Calculated properties

* NbHf (P2_1/m): r²SCAN atomic volume 20.0 Å^3/atom
* SnGeO4 (Cmmm): evGW@r2SCAN calculated E_gap 3.72 eV
* AuAgS2 (C2/m): vdW-DF3-opt1 E_form -0.14 eV per atom
* GaNa4I2Cl3 (Cm): r²SCAN E_form -1.60 eV per atom